First-principles data

According to DD-r2SCAN, selenium on a lattice site complexed with tin on a lattice site in c-silicon (total magnetization (μB): 0 for q = +2, 1 for q = +1) (remark: other motions may carry the capture; such barriers missed their lab check, and real ones can be far lower) has a Marcus barrier for conduction-band electron capture by the +2 charge state of 2.17 eV.
At the harmonic transition-state theory on optB88-vdW//rev-vdW-DF2 level, the CH2CHCHC* → CHCHCHC* + H* step on a η2-CuAl(001) slab with Al/Cu termination, Miller indices referred to axes b < c < a (remark: the same calculation in rev-vdW-DF2 missed its lab check on barriers) shows a log10(k_f/s⁻¹) at 200 °C of 3.9, a log10(k_f/s⁻¹) at 300 °C of 5.4, a log10(k_f/s⁻¹) at 400 °C of 6.5 and a log10 of the site-normalized backward rate constant in s⁻¹ at unit coverages, 300 °C of 7.2.
According to RPBE//r2SCAN+rVV10, the reaction H2S(g) → S(surface) + H2(g) on S/Au(100) with 11.9 S atoms nm⁻² adsorbed on the originally clean surface (1.34 nm² slab cell) (remark: r2SCAN+rVV10 missed its lab check; a rebuilt layer, which a real surface needn't reach) has a cumulative average reaction energy up to this coverage, starting from zero of 0.12 eV.
At the LAK on r2SCAN geometries level, a Ga atom (bonded to 5 O; 3.01 Å from the defect) at interstitial H (charge -1; as a hydroxyl; nearest metals Zn at 2.5 Å, Ga at 2.6 Å, Ga at 2.6 Å, Zn at 2.7 Å and Zn at 2.9 Å) in Ga-Zn-O in the amorphous phase (Ga:Zn at. ratio 1:1) (remark: such values missed their lab check; a learned potential made the glass; metals trap two of the electrons) shows a gallium-71 quadrupolar coupling C_Q of 18.7 MHz.